## stannite-type InMn2CuSe4 (I-42m)
DFT-HSE06 results
magnetic moment: 0.00 μB per atom